Simulation summary

With HSE06 hybrid DFT, we obtain for a freestanding sheet of RuTlOCl4 an electron work function of 6.9 eV.